α-cristobalite SiO2(101) with 4.9 single silanols per nm², after replacing 3.7 OH per nm² by Cl, 1.63 nm² cell by rev-vdW-DF2//r²SCAN+rVV10 => shift of the vacuum level from the unmodified surface, relative to the potential deep in the slab 0.48 eV
HF-adsorbed fluorinated β-Ga2O3(010) (2.9 HF nm⁻², rearranged termination with terminal and bridging F), removal of one surface atom as H2O(g), 1.37 nm² cell by RPBE//r²SCAN+rVV10 (remark: not checked against measurements; a rebuilt layer, which a real surface needn't reach; an upper bound) => energy required for removal at the least strongly held site found, any ligands being taken from the surface 0.89 eV
RhAl (Pm-3m), Rh vacancy at the antiphase boundary on (110), with a shift of 1/2[1-11], after sliding sideways from the ideal structure by RPBE on r²SCAN geometries (remark: not checked against measurements; the reference site may not be converged) => E_seg at the site nearest the fault plane, negative for binding 0.106 eV
amorphous In-Ga-Zn-O (In:Ga:Zn = 2:1:2), O atom (neighbours Zn at 2.01 Å (which has 4 O), In at 2.13 Å (4 O), In at 2.17 Å (5 O), Zn at 2.24 Å (5 O); 3.65 Å from the defect) at an O vacancy (charge +1; the missing O was bonded to 3 In; nearest metals In at 2.1 Å, In at 2.2 Å, In at 2.6 Å, In at 3.3 Å and Zn at 3.5 Å) by LAK on r²SCAN geometries (remark: a learned potential made the glass; this form is never the stable one in HSE06) => site-projected s spin magnetisation (PAW sphere) 0.004 electrons, p-projected spin density integrated over the atomic PAW sphere 0.052 electrons
clean (100) surface of TiN, reaction [C4H9S]* + Mo(MeCp)(CO)2(NO) → [C4H9S]Mo(MeCp)(CO)(NO)* + CO (Mo(MeCp)(CO)2(NO) = dicarbonyl(methylcyclopentadienyl)(nitrosyl)molybdenum) at a full inhibitor layer of butanethiol (bound by BuSH → C4H9S* + ½ H2; 5.6 per nm²), 1.78 nm² cell by optB88-vdW//r²SCAN+rVV10 (remark: not checked against measurements; from a constrained structure, not a true saddle; the reference layer relaxed to a lower form) => TS energy relative to separated reactants 3.86 eV
Ru (P63/mmc), coherent twin boundary on (10-11) by DFT-r2SCAN (remark: rough) => excess volume per unit fault area, ΔV/A 0.06 Å
wurtzite-phase AlN (0001) layer between two grounded Co-terminated CoSi2 (001) contacts, 8 cation planes thick, fluorite-type CoSi2 strained to fit the film, abrupt single-domain model by r²SCAN+rVV10 (remark: not checked against measurements; an electrode reconstructed) => zero-field out-of-plane polarisation of the structure at the film centre, referenced to the layered hexagonal structure 131.4 μC/cm2, electric displacement D at the film center 128.0 μC/cm2, strain normal to the interface at the film's mid-thickness, taking bulk with the same in-plane lattice as zero -0.3 %
gas-phase abstraction Ru(PhEt)(chd) + CH3 → Ru(cyclo[C(CH2CH2)CHCHCHCHCH])(chd) + CH4, PhEt: ethylbenzene, chd: 1,3-cyclohexadiene by ωB97X-D3(BJ) => d(C-H) for the reacting bond of reactant 1 1.10 Å, first-reactant Mayer bond order for the C–H bond that undergoes reaction 0.97, q_Hirshfeld(Ru) in the first reactant 0.32 e, C Hirshfeld charge (reaction site, first reactant) -0.12 e
N at the Σ5 (310)[001] symmetric tilt grain boundary in bcc Mo, interstitial, 3.19 solute atoms per nm² by r²SCAN + Landauer transport (remark: this method missed its lab check on pure metals' clean boundaries) => impurity-induced excess boundary resistance (resistance × area) 0.331 fΩ m², ASR (area-specific resistance) 0.997 fΩ m², R̄ 55.0 %, areal Landauer conductance 0.5520 ×10¹⁵ S/m²
titanium disilicide (Fddd, #70), substitutional platinum on the titanium site (Pt_Ti), with a the shortest axis and c the longest by r²SCAN + defect scattering theory (remark: not checked against measurements) => average residual resistivity per at.% over crystal directions, dilute limit 37.0 μΩ cm per at.%, dilute-limit defect resistivity per at.% for current along a 32.4 μΩ cm per at.%, Δρ_0,b/c in the dilute limit 39.4 μΩ cm per at.%, residual resistivity increase per at.% of defects along [001], dilute limit 39.3 μΩ cm per at.%
rutile TiO2 (P42/mnm), interstitial F by DD-RSH-CAM => shortest F–Ti separation, defect charge -1 2.10 Å
a-MoO3 surface (4.1 OH nm⁻²) representing the native oxide of molybdenum, reaction MoO2Cl2 → MoO2Cl* + Cl*, 1.46 nm² cell, gas at 10 Pa by transition-state theory on HSE06-D3(BJ)//r²SCAN+rVV10 (remark: r2SCAN+rVV10 missed its lab check on sticking probabilities; a lower path may exist; from a constrained structure, not a true saddle; one patch of a glass that a learned potential made; with estimated vibrations) => common logarithm of the forward reaction rate coefficient (per second, from the adsorbed state) at 250 °C 7.9
gas-phase dissociative electron attachment e⁻ + SnH3(OiPr) → SnH2(OiPr) + H⁻ by B2GP-PLYP-D3(BJ)//ωB97X-D3(BJ) (remark: not checked against measurements) => thermodynamic threshold (T = 0 K) 2.53 eV
a-InGaZnO4 (cooling rate 3 K/ps), O atom (bonded to 1 In, 1 Ga and 1 Zn at 1.83 to 2.14 Å), defect-free, quenched sample 1 by LAK on r²SCAN geometries (remark: such values missed their lab check; a learned potential made the glass) => ¹⁷O quadrupolar coupling constant C_Q 5.22 MHz
oxygen vacancy with 2 incorporated hydrogen atoms near the interface of amorphous Al2O3 on amorphous SiO2, 2.1 Å into the amorphous Al2O3 from interface 1 by DFT-HSE06 (remark: one site in one model; this method missed its lab check) => A_iso(27Al) of the atom with the highest spin population, q = +1 615.3 MHz
layered hexagonal (held flat) AlN with Sc on 16.7% of the cation sites, clamped to the wurtzite phase's (0001) plane at -2% biaxial strain, one quasi-random Al40Sc8N48 cell by DFT-r2SCAN (remark: not checked against measurements) => lattice constant a 3.120 Å, c 4.577 Å
gaseous CdBr, name: cadmium monobromide by ωB97M-V//ωB97X-D3(BJ) (remark: not checked against measurements) => VIE 8.42 eV, adiabatic ionization potential 8.35 eV, electron affinity (vertical) 2.08 eV, EA (adiabatic) 2.35 eV, negative-ion vertical detachment energy 2.69 eV
polar orthorhombic (Pca21) HfO2 with uncompensated vacancies on 1.56% of the O sites, (111) film at -2% biaxial strain, Hf32O63 cell, single domain, axis 1 the long one and 3 along the polarization as counted from fluorite by DFT-r2SCAN (remark: not checked against measurements) => piezoelectric stress constant e33 -1.67 C/m², piezoelectric stress constant e31 -1.30 C/m², piezoelectric stress constant e32 -1.48 C/m², piezoelectric stress constant e15 -0.14 C/m², piezoelectric stress constant e24 0.70 C/m²
Cp adsorbed on Co/Si-terminated CoSi(100) by optB88-vdW//rev-vdW-DF2 (remark: the same calculation in rev-vdW-DF2 missed its lab check) => formation energy ΔE_f with respect to gaseous CH4 and H2 4.78 eV
gaseous SnCl3(OSiH3)⁺, doublet, cation of: trichloro(siloxo)tin by ωB97X-D3(BJ) (remark: the ion is at best metastable) => largest Cl–Sn–O bond angle 102 °
the gas-phase oxidative addition RhH(CO)3 + SiH4 → RhH2(SiH3)(CO)3 by collision-limit rate theory on ωB97M-V//ωB97X-D3(BJ) (remark: this method missed its lab check on rates; no saddle was found, and the real rate may be far lower; may be far slower at low pressure) => log₁₀ of the upper-bound fraction of reactive collisions at 400 °C (infinite-pressure limit) -0.2
aqueous [Zr(C2H6O7P2)(H2O)6]²⁺, square antiprismatic, singlet, ligand bound by 2 phosphoryl O, protonated at alcohol O and phosphoryl O ×2; ligand, in any protonation state: 1-hydroxyethane-1,1-diphosphonate by B3LYP-D4/C-PCM with no outer waters => d(O–H) of the most positively charged hydrogen 0.972 Å, zero-point energy (ZPE) 684.3 kJ mol⁻¹, CN(Zr) 8
zinc-blende ZnSe (F-43m, #216), hydrogen–vacancy defect pair (H_i–Vac_Se), charge +1, C2v symmetry, local vibrational mode: the 3rd highest of 3, a bend or wag of H across its bonds to Zn and Zn by DFT-r2SCAN => harmonic wavenumber ν̃ 620 cm^-1, harmonic mode frequency ω (64-site supercell, Brillouin zone sampled at one point) 629 cm^-1, harmonic vibrational frequency of the deuterated defect (H → D) 441 cm^-1
splitting of chemisorbed SiBrI into adsorbed SiI and a bromine adatom on Si-terminated MoSi2(112) with the tetragonal structure by rev-vdW-DF2 (remark: not checked against measurements; the surface itself rearranges) => reaction energy with each species adsorbed separately -0.32 eV
Ga-Zn-O in the amorphous phase (Ga:Zn at. ratio 1:5), O atom (neighbours Ga at 1.79 Å (which has 4 O), Zn at 1.92 Å (3 O), Zn at 1.93 Å (4 O); 2.71 Å from the defect) at an O vacancy (charge 0; the missing O was bonded to 1 Ga and 2 Zn; nearest metals Ga at 1.6 Å, Zn at 1.6 Å, Zn at 1.7 Å, Zn at 3.2 Å and Ga at 3.3 Å) by r²SCAN ΔSCF (remark: not checked against measurements; a learned potential made the glass) => O 1s core-level shift (CLS) from the mean O binding energy in the pristine film 0.17 eV
pair of neutral Mn and Lu atoms in vacuum, lowest electronic state found, relative to the separate atoms by scalar-relativistic LDA (remark: not checked against measurements) => interaction energy at a separation of 2.2 Å -1.925 eV
near-interfacial V_O in an amorphous SiO2/InGaZnO4 bilayer, both layers amorphous, 3.1 Å into the amorphous InGaZnO4 from interface 2, total charge 0, reaction: the O vacancy + H2 → 2 H on its cations by RPBE (remark: one path at one site in one model; an end point may not be fully relaxed; the path dips below its end; not checked against measurements) => ΔE_FS vs. neutral site + H2(g) 0.87 eV
thermal ALD cycle Co(CO)3(NO) / purge / CH3OH / purge for Co on Co(0001), doses: 10 Pa for 2 s then 100 Pa for 10 s, with 5 s purges by a mean-field microkinetic model on r²SCAN+rVV10//rev-vdW-DF2 (worse than guessing on published processes) (remark: this model missed its lab check; the model has no sink for the precursor's carbon, so any that stays limits growth; self-limited growth, with solid CoN (which is unstable to its elements at 300 °C, and so stands for an impure film) favoured) => net growth per cycle (GPC) of Co at 100 °C 0.28 atoms/nm², net growth per cycle (GPC) of Co at 200 °C 23 atoms/nm²
GeF3-SiH3 + HO2⁻ reaction in aqueous solution (Ge–Si bond oxidation, SiGe cluster model), 3 further explicit waters, etchant at 1 mol/L, multistep oxidation by ωB97M-V/SMD//B3LYP-D4 (remark: this method missed its lab check; ωB97M-V's barriers for Ge and SiGe are far above those from measured etch rates) => overall free-energy barrier ΔG‡ (25 °C, largest climb from the reactants or any earlier minimum) 78.1 kJ mol⁻¹, common logarithm of the transition-state theory (TST) rate per bond per second in 1 molar etchant at 25 °C -0.9
one Ir adatom on unsupported monolayer 1H-MoS2 with both S sites of one vertical column occupied by O, where it lands, in a periodic sheet of 81 atoms by HSE06+rVV10 on r²SCAN+rVV10 geometries => absolute HOMO level on the vacuum scale, atom side -5.87 eV, LUMO energy relative to the vacuum level on the atom's side -4.49 eV
gas-phase dissociative ionization e⁻ + InCl2(dmae) → InCl2 + dmae⁺ (rearranged) + 2 e⁻, dmae: 2-dimethylaminoethoxo by ωB97M-V//ωB97X-D3(BJ) (remark: not checked against measurements) => thermodynamic threshold (T = 0 K) 8.87 eV
wurtzite Al0.83Sc0.17N with Lu on 4.17% of the cation sites, stress-free, one quasi-random Al38Sc8Lu2N48 cell by DFT-HSE06 => ε_⊥(0) relative to c at fixed strain 8.72, c-axis static dielectric constant, strain-clamped 11.06